NiFeB2 in Pmn21, (100) facet, film 6.1 angstroms in thickness; DFT-r2SCAN (remark: doubtful); WF: 5.13 eV
Bi2Sb2Se3Te3 in Cm; HSE06@PBE; calculated band gap: 0.50 eV